First-principles data

[r2SCAN+rVV10 shifted to the HSE06 gap] RbSbH2Br8 (#2): refractive index extrapolated to infinite wavelength = 1.91, high-frequency dielectric constant = 3.63, optical constant n at 589 nm = 2.14, long-wavelength birefringence = 0.087, optical birefringence at 589 nm = 0.257, direct absorption onset at α = 1 μm⁻¹ = 2.19 eV
[r2SCAN shifted to the HSE06 gap+SOC] K4PoSe (#123): refractive index extrapolated to infinite wavelength = 1.93, high-frequency dielectric constant = 3.72, optical constant n at 589 nm = 2.14, long-wavelength birefringence = 0.017, optical birefringence at 589 nm = 0.076, direct absorption onset at α = 1 μm⁻¹ = 2.10 eV